Simulation summary

- monoclinic C12H8Cl2N4Ni (P21/c): r2SCAN+rVV10 quadrupole coupling size (Cl) 18.0 MHz, highest NQR line (Cl) 9.25 MHz
- monoclinic Ag2PbGeF8 (P2/m): HSE06 computed least direct gap 3.87 eV, computed band gap with spin-orbit coupling 3.54 eV, computed least direct gap with spin-orbit coupling 3.61 eV
- tetragonal HfNbC2 (P4/mmm): r2SCAN shear modulus 209 GPa, Young's modulus 501 GPa, Poisson ratio 0.20, density 10.4 g/cm³, hydrostatic bulk modulus 279 GPa, universal anisotropy index 0.06
- monoclinic Cs3La2TbTe6 (C2/m): r2SCAN+rVV10 electron density of states mass 1.3 m_e, effective density of conduction states at 300 K 3.7e+19 per cm³, distance to the next conduction band 0.24 eV, hole mass 0.74 m_e, hole density of states mass 1.4 m_e, effective density of valence states at 300 K 4e+19 per cm³
- monoclinic KBiO2 (C2/c): r2SCAN electrons per atom (filled shells, O 2p) 5.0, band centre from the valence band top (filled shells, O 2p) -2.03 eV
- tetragonal Rh3ZnGa2 (P4/mmm): r2SCAN energy of formation -0.70 eV/atom
- monoclinic CrMn4Ru (C2): r2SCAN field gradient Vzz (Cr) -1.07 ×10²¹ V/m², field gradient's asymmetry (Cr) 0.24, quadrupole coupling size (Cr) 3.90 MHz, highest NQR line (Cr) 1.97 MHz, field gradient Vzz (Ru) 3.73 ×10²¹ V/m², field gradient's asymmetry (Ru) 0.50
- orthorhombic Zr3Co2In2 (Cmmm): r2SCAN electrons per atom (filled shells, Zr 4d) 3.1, band centre from the Fermi level (filled shells, Zr 4d) -2.21 eV, electrons per atom (filled shells, Co 3d) 7.8, band centre from the Fermi level (filled shells, Co 3d) -2.48 eV, electrons per atom (filled shells, In 5s) 1.1, band centre from the Fermi level (filled shells, In 5s) -6.22 eV